Computed values

Calculations on a sheet of MoTe2 (+1% biaxial strain in its plane) with DFT (LDA) (remark: without LO-TO splitting) yield a top optical phonon of 298 cm⁻¹.

With DFT-PBEsol, we obtain for an isolated sheet of SnSeTe (remark: without LO-TO splitting) a top optical phonon of 194 cm⁻¹.